{"formula": "tetragonal HfSiO4 (hafnium(IV) silicate)", "sg": "I41/amd", "case": "Ge replacing Hf (Ge(Hf)), M_tot = 0 μ_B at q = 0, M_tot = 1 μ_B at q = -1", "xc": "DFT (r2SCAN)", "remark": "one charge is never the lowest (negative U); such values missed their lab check", "emission width at 0 K (electron capture at charge 0) [eV]": 0.67, "emission width at 0 K (hole capture at charge -1) [eV]": 0.56}
{"formula": "zinc blende Al0.75Sc0.25N co-doped with 4.17% Ca and 4.17% Hf on the cation sites", "case": "no applied stress, one SQS realization with cell contents Al32Sc12Hf2Ca2N48", "xc": "r²SCAN+rVV10", "effective coordination number of Al": 4.0, "mean bond length of Al [Å]": 1.914, "effective coordination number of Sc": 3.9, "mean bond length of Sc [Å]": 2.066, "effective coordination number of Ca": 4.0, "mean bond length of Ca [Å]": 2.239}